Calculations on Zn on the Cu site (ZnCu) in Pt2CuAl (space group Pmmm) (site fraction 1/8) with r²SCAN+rVV10 (remark: doubtful) yield a substitutional energy of -0.60 eV.
With r2SCAN, we obtain for Ga on the Al site (GaAl) in LAO (LaAlO3) (space group Imma) (site fraction 1/12) a substitutional energy of 3.37 eV.
Calculations on Si substituting for Al in H6AlO4I (space group C2/c) (1 in 4) with r²SCAN+rVV10+SOC yield a substitutional energy of 4.95 eV.
With WC, we obtain for Pt on the Pd site (PtPd) in Pd3Te8 (space group R-3) (site fraction 1/9) (remark: doubtful: it includes the strain energy of another functional's geometry) a substitutional energy of 0.10 eV.
With vdW-DF-cx, we obtain for Ca at a substitutional site (CaSn) in diamond cubic tin (site fraction 1/32) a substitutional energy of 0.86 eV.
With r2SCAN, we obtain for Bi substituting for Ge (site 2 of 3) in Ca2Pt3PdGe4 (space group C222) (1 in 12) a substitutional energy of 1.19 eV.
With PET-OMat-S (machine-learned potential), we obtain for Sb on the Te site (SbTe) (site 3 of 3) in HfSnS2Te2 (space group Cm) (site fraction 1/12) a substitutional energy of 0.90 eV.
Calculations on In on the Bi site (InBi) in Pt2BiTe3 (space group P-3m1) (site fraction 1/6) with PET-OMAD-S (machine-learned potential) yield a substitutional energy of -0.17 eV.